Calculated properties

Task: estimate the PBEsol result for CsRbNb2N4 (space group #216).
Answer: highest zone-centre vibration of the computed cell 1082 cm⁻¹, shear modulus (Hill average) 25.56 GPa, Young's modulus (Hill average) 70.70 GPa, elastic constant C11 123.3 GPa, elastic constant C12 89.66 GPa and elastic constant C44 33.82 GPa

Q: What does HISS give for a (010)-oriented Fe3Al2 surface (space group #43) (9.2 Å film) (remark: doubtful)?
A: The work function is 4.33 eV.

Task: estimate the r2SCAN result for Sc6N5 (space group #12).
Answer: elastic Debye temperature 818.0 K

Q: What does r2SCAN+D3(BJ) give for Zr2TaTe6 (space group C2/m)?
A: The formation energy is -0.81 eV/atom.

Task: estimate the GW (G₀W₀@r2SCAN) result for a neutral B antisite on the N site (B_N) (next to 1 B) in GaAl6BN8 (space group #216) (32-atom cell).
Answer: calculated widest gap near the Fermi level 1.425 eV and calculated gap between filled and empty levels 1.425 eV

Task: estimate the HSEsol result for a neutral Ru antisite on the Al site (Ru_Al) (next to 2 Co, 4 Rh and 2 Ru) in Ru2Rh3CoAl6 (space group #139) (24-atom cell).
Answer: density of states within about 0.4 eV of the Fermi level 0.235 states/eV per atom, spin polarisation near the Fermi level 4.45 % and largest spin moment on one atom 1.726 μB

Q: What does r2SCAN give for Pd5Ag2Au (space group #65)?
A: The density of states within about 0.4 eV of the Fermi level is 0.831 states/eV per atom, the shear modulus (Hill average) is 41.83 GPa, the Young's modulus (Hill average) is 115.3 GPa, the energy of mixing from Pd5Ag3 and Pd5Au3 in the Cmmm structure is -3.130 meV/atom, the Poisson's ratio (Hill average) is 0.378 and the longitudinal speed of sound in a polycrystal is 4.139 km/s.

Task: estimate the SevenNet-l3i5 (machine-learned potential) result for a neutral Ir vacancy (next to 12 Ir) in WIr7 (space group Fm-3m) (32-atom cell, Ir-rich).
Answer: formation energy 1.27 eV

Task: estimate the r2SCAN result for BaCaMg4Au6 (space group #139).
Answer: formation energy -0.59 eV/atom

Task: estimate the HSE06 result for the (010) surface of ZrTiSi4 (space group P-1) (10.0 Å film).
Answer: density of states within about 0.2 eV of the Fermi level 0.321 states/eV per atom

Q: What does r2SCAN+SOC give for a (100)-oriented LaZr2Ga2 surface (space group #139) (6.4 Å film) (remark: doubtful: it includes the strain energy of another functional's geometry)?
A: The surface energy is 1.51 J/m2.

Q: What does HSE06+D3(BJ) give for SnPt2STe4Se (space group #8) (remark: doubtful: it includes the strain energy of another functional's geometry)?
A: The formation energy is -0.35 eV/atom.